| Formula | Space group | Functional | Average electron effective mass [m₀] |
|---|---|---|---|
| C3H6N6O | P2_1/c, monoclinic | r2SCAN+rVV10 | 16.00 |